Computed values

Q: What does r²SCAN give for Al₄C₄Sn(202̄1) surface (P6₃mc) (remark: may be polar)?
A: The surface energy σ is 1.8 J m⁻².

Task: estimate the r²SCAN result for Nb₅Ta₄Ti₂(014̄) surface (P1̄).
Answer: surface energy σ 2.3 J m⁻²

Q: What does r²SCAN give for the (101) surface of NbReSi (Ima2)?
A: The surface energy σ is 2.3 J m⁻².

Task: estimate the r2SCAN+rVV10 result for Cd₃Se₂Te(010) surface (Cc).
Answer: surface energy σ 0.4 J m⁻²